Calculations on thermal ALD of Ru on Ru(0001) from Ru(CH2CHCH2)2(cod), then N2O (doses: 10 Pa for 2 s then 100 Pa for 10 s, with 5 s purges, cod: 1,5-cyclooctadiene) with a mean-field microkinetic model on rev-vdW-DF2 (worse than guessing on published processes) (remark: this model missed its lab check; the model has no sink for the precursor's carbon, so any that stays limits growth; no growth of Ru, with solid C favoured; that may be false, as this functional puts deposition too far uphill) yield a net GPC (Ru, 100 °C) of 0.00 atoms/nm² and a net GPC (Ru, 200 °C) of 0.00 atoms/nm².